First-principles data

Compound	Space group	Case	Theory	Remark	Result	experimental value
trigonal NiTeS	P3m1, trigonal	2D form, 4-layer	r2SCAN+D3(BJ)	-	density of states N(E) averaged over approximately EF ± 0.2 eV 0.435 states/eV per atom	-
tetragonal ordered Ta0.5Nb0.5C	I41/amd, tetragonal	-	PBEsol+SOC	-	density of states N(E) averaged over approximately EF ± 0.2 eV 0.349 states/eV per atom	-
tetragonal strontium iridium tin antimonide SrIr2SnSb	P4/nmm, tetragonal	-	r2SCAN meta-GGA	-	density of states N(E) averaged over approximately EF ± 0.2 eV 0.539 states/eV per atom	-
tetragonal intermetallic Ti2MoNi	P4/mmm, tetragonal	-	HSE06 hybrid DFT	-	density of states N(E) averaged over approximately EF ± 0.2 eV 0.649 states/eV per atom	-
tetragonal RuCeAsO (100) surface	P4/nmm, tetragonal	4.1 Å slab	r2SCAN+SOC	-	density of states N(E) averaged over approximately EF ± 0.2 eV 0.737 states/eV per atom; highest spin magnetic moment among all atomic sites 0.605 μ_B; highest atom-resolved orbital moment mL in absolute value 0.172 μ_B	-
hexagonal intermetallic BaGaAl (11-20) surface	P-6m2, hexagonal	4.4 Å slab	HSE06 hybrid DFT	doubtful	density of states N(E) averaged over approximately EF ± 0.2 eV 0.388 states/eV per atom	-
B2 UAs	-	-	HSE06 hybrid DFT	-	density of states N(E) averaged over approximately EF ± 0.2 eV 0.484 states/eV per atom; near-EF spin polarization 71.55 %; highest spin magnetic moment among all atomic sites 2.432 μ_B	UAs (NaCl type, Fm-3m): ordered moment = 2.2 μB (for U, low-temperature f1A magnetic phase, neutron diffraction)
monoclinic ZrHf3C2N2 (010) surface	C2/m, monoclinic	4.9 Å slab	DFT-LDA	-	density of states N(E) averaged over approximately EF ± 0.2 eV 0.425 states/eV per atom	-